Q: What does transition-state theory on r2SCAN+rVV10 give for Co(CO)3(NO) adsorbed on a full inhibitor layer of (dimethylamino)trimethylsilane (bound by SiMe3(NMe2) → SiC5H14N* + ½ H2; 1.9 per nm²), less one molecule per cell, on Ru (0001), bare (in-plane cell area 1.57 nm², pressure of the gas 10 Pa) (remark: not checked against measurements; with estimated vibrations)?
A: The log10 θ_mol,eq (fractional, non-reactive) at 250 °C is 0.0.

Q: What does transition-state theory on r2SCAN+rVV10 give for HfCl4 adsorbed on a full inhibitor layer of acetic acid (bound by AcOH → C2H3O2* + ½ H2; 6.7 per nm²) on Cu (111), bare (in-plane cell area 1.48 nm², pressure of the gas 10 Pa) (remark: not checked against measurements; the inhibitors move aside, over an unknown barrier; with estimated vibrations)?
A: The log10 θ_mol,eq (fractional, non-reactive) at 250 °C is -3.2.

Task: estimate the transition-state theory on rev-vdW-DF2//r2SCAN+rVV10 result for bis(ethylcyclopentadienyl)ruthenium adsorbed on hydroxylated rutile SnO2(110) (4.7 terminal and 4.7 bridging OH per nm²) (in-plane cell area 1.29 nm², pressure of the gas 10 Pa) (remark: not checked against measurements; an electron probably moves on adsorption; sensitive to the slab's thickness).
Answer: log10 θ_mol,eq (fractional, non-reactive) at 250 °C -6.2

Q: What does transition-state theory on optB88-vdW//r2SCAN+rVV10 give for H2 adsorbed on a full inhibitor layer of aniline (bound by aniline → C6H6N* + H*; 1.4 per nm²) on dried non-crystalline SiO2 featuring exposed, strained Si sites and free OH groups at an areal density of 1.4 nm⁻² (in-plane cell area 1.45 nm², pressure of the gas 10 Pa) (remark: r2SCAN+rVV10 missed its lab check on layers' densities and losses; one patch of a glass that a learned potential made; the slab has a lower form)?
A: The log10 θ_mol,eq (fractional, non-reactive) at 250 °C is -7.8.